Computed values

MnNi$_{12}$Pt$_3$ [P4/mmm]
functional: HSE06 hybrid DFT
density of states within about 0.4 eV of the Fermi level: 0.391 states/eV per atom
spin polarisation near the Fermi level: -45.50 %
largest spin moment on one atom: 4.058 μB

Br$_2$IPbTl [Cmc2$_1$]
functional: PET-OMat-S (machine-learned potential)
formation energy: -1.0 eV/atom

Hf$_3$Mo$_4$ [I4/mmm]
functional: r2SCAN meta-GGA
density of states within about 0.2 eV of the Fermi level: 1.259 states/eV per atom

Ag$_3$InPd$_3$Sb [Imm2]
functional: r2SCAN meta-GGA
density of states within about 0.2 eV of the Fermi level: 0.353 states/eV per atom

BiGeScTe$_4$, nanosheet, both in-plane lattice constants changed by +1.5%
functional: GW (G₀W₀@PBEsol)
remark: doubtful: the step to a band edge, which was taken from another method's bands, may not hold here
calculated band gap: 1.3 eV

AuNiP [P4/nmm], same cell size and shape as RhNiP
functional: TM
calculated band gap: 0.0 eV

Ca$_4$Mn$_3$Zn [Pmm2]
functional: r2SCAN meta-GGA
density of states within about 0.2 eV of the Fermi level: 0.814 states/eV per atom
spin polarisation near the Fermi level: -24.08 %
largest spin moment on one atom: 4.116 μB

MgRuCo2C [P4/mmm], +3% biaxial strain in the (001) plane
functional: DFT (PBEsol)
strain normal to the (001) plane: -1.154 %